Computed values

formula, system, functional, remark, result
interstitial oxygen near the interface between amorphous HfO2 and the underlying amorphous In3GaZn2O8, "4.3 Å from interface 2 inside amorphous In3GaZn2O8, coordinated by 1 In + 2 O in the +2 charge state and by 3 In + 1 Zn in the -2 state", r2SCAN, one site in one model; a metastable level in HSE06; the glass itself may hold the carrier; includes a wider rearrangement of the stack; not converged with the cell's size; the same calculation in HSE06 missed its lab check, transition level above valence band of amorphous In3GaZn2O8 (0/-1) 0.58 eV; transition level above valence band of amorphous In3GaZn2O8 (-1/-2) 0.26 eV
"O-vacancy complex with 2 N in place of 2 neighboring O, near the interface between amorphous Al2O3 and the amorphous In3GaZn2O8 beneath it", at a depth of 0.4 Å in amorphous In3GaZn2O8 from interface 1, HISS, one site in one model; a metastable level in HSE06; the glass itself may hold the carrier; involves a charge at which two N have bonded as N2 or its anion; includes a wider rearrangement of the stack; an unsure charge correction; the same calculation in HSE06 missed its lab check, transition level above valence band of amorphous In3GaZn2O8 (+5/+4) 2.39 eV